Task: estimate the HISS result for NiCo2HfO6 [R3] (+2.4% biaxial strain in the (0001) plane).
Answer: magnetic moment per atom 0.2 μB/atom

Task: estimate the DFT-r2SCAN result for K2FeSe2 [Ibam].
Answer: a-axis length 7.064 Å, b lattice parameter 13.23 Å, c-axis lattice parameter 6.199 Å, volumetric mass density 3.347 g/cm³ and mean nearest-neighbour (NN) spacing 2.806 Å

Task: estimate the LAK result for Be2Ag4SiGeSe8 [Amm2].
Answer: theoretical smallest direct gap 0.760 eV

Task: estimate the DFT-r2SCAN result for Zn3Pb5Se4Te4 [Cm] (on the lattice of Zn3Hg5Se4Te4).
Answer: mean nearest-neighbour (NN) spacing 2.602 Å and Pb-site bond length averaged over the 4 nearest neighbours 3.043 Å